Simulation summary

compound, system, functional, remark, mean energy of the second-lowest minority-spin Ce f level in the conduction band (above the valence band edge) [eV], bottom of the second-lowest minority-spin Ce f level in the conduction band (above the valence band edge) [eV], top of the second-lowest minority-spin Ce f level in the conduction band (above the valence band edge) [eV], filling of the second-lowest minority-spin Ce f level in the conduction band [%], share on Ce of the second-lowest minority-spin Ce f level in the conduction band [%]
α-Ga2O3:Ce (R-3c) with 1.56% of Ga replaced by Ce (6.5 × 10^20 cm^-3), "without spin-orbit coupling, periodic arrangement of neutral dopant atoms, undoped bulk r2SCAN cell dimensions", LAK on r2SCAN geometries, "not checked against measurements; dopant states pin the Fermi level, so the carrier count is an estimate", 7.05, 7, 7.09, 0.0, 74